Computed values

Within PBEsol on r²SCAN geometries, vacancy-mediated aluminum diffusion in trinickel silicide (Pm3̄m) (Ni-site substitutional–vacancy pair, vacancy also on the Ni site) (remark: not checked against measurements) is found to have a solute-vacancy binding energy (positive if they attract) of 0.11 eV.
Within optB86b-vdW on r²SCAN geometries, vacancy-mediated silicon diffusion in tantalum mononitride (P6̄2m) (Ta-site substitutional–vacancy pair, vacancy also on the Ta site) (remark: not checked against measurements; may not be converged with the cell's size) is found to have a solute-vacancy binding energy (positive if they attract) of -0.03 eV.
Vacancy-mediated tungsten diffusion in titanium disilicide (Cmcm) (Ti-site substitution plus Ti vacancy, a < c < b cell convention) was studied in RPBE on r²SCAN geometries (remark: not checked against measurements), where its solute-vacancy binding energy (positive if they attract) equals 0.26 eV.
Vacancy-mediated silicon diffusion in ScAl (Pm3̄m) (Al-site substitutional–vacancy pair, vacancy also on the Al site) was studied in RPBE on r²SCAN geometries (remark: not checked against measurements), where its solute-vacancy binding energy (positive if they attract) equals 0.27 eV.
Within PBEsol on r²SCAN geometries, Ca migration by the vacancy mechanism in Ru2Al3 (I4/mmm) (on Ru's site, paired with a vacancy of Ru) (remark: not checked against measurements) is found to have a solute-vacancy binding energy (positive if they attract) of 1.31 eV.
Vacancy-mediated chromium diffusion in purple gold (Fm3̄m) (Al-site substitutional–vacancy pair, vacancy also on the Al site) was studied in optB86b-vdW on r²SCAN geometries (remark: not checked against measurements), where its solute-vacancy binding energy (positive if they attract) equals 0.05 eV.
Au migration by the vacancy mechanism in Pd2Si (P-62m) (on Pd's site, paired with a vacancy of Pd) was studied in optB86b-vdW on r²SCAN geometries (remark: not checked against measurements), where its solute-vacancy binding energy (positive if they attract) equals 0.07 eV.
Within DFT (r2SCAN), vacancy-mediated germanium diffusion in divanadium nitride (P3̄1m) (replacing vanadium, with a vanadium-site vacancy as its partner) (remark: not checked against measurements; the host rearranges differently round the pair and the lone vacancy) is found to have a solute-vacancy binding energy (positive if they attract) of 1.14 eV.
Vacancy-mediated indium diffusion in rhodium aluminide (Pm3̄m) (Al-site substitutional–vacancy pair, vacancy also on the Al site) was studied in DFT (r2SCAN) (remark: not checked against measurements), where its solute-vacancy binding energy (positive if they attract) equals 0.19 eV.
Within DFT (r2SCAN), vacancy-mediated osmium diffusion in titanium (P6₃/mmc) (Ti-site substitutional–vacancy pair, vacancy also on the Ti site) (remark: not checked against measurements) is found to have a solute-vacancy binding energy (positive if they attract) of 0.34 eV.
Vacancy-mediated scandium diffusion in nickel disilicide (Fm3̄m) (initial configuration Sc on Ni site plus V(Ni), ground-state pair has Sc shifted to the Si site) was studied in DFT (r2SCAN) (remark: not checked against measurements; the host rearranges differently round the pair and the lone vacancy), where its solute-vacancy binding energy (positive if they attract) equals 1.95 eV.
Within RPBE on r²SCAN geometries, Pt migration by the vacancy mechanism in ZrB2 (P6/mmm) (on Zr's site, paired with a vacancy of Zr) (remark: not checked against measurements; may not be converged with the cell's size) is found to have a solute-vacancy binding energy (positive if they attract) of 0.47 eV.